First-principles data

Within SOGGA, Al6Ir5CoTa4 in I-42m (remark: doubtful: it includes the strain energy of another functional's geometry) is found to have an energy of mixing ΔE_mix (reference states: Ta2Co3Al3 and Ta2Ir3Al3, both in space group P-4m2) of -0.230 meV atom⁻¹.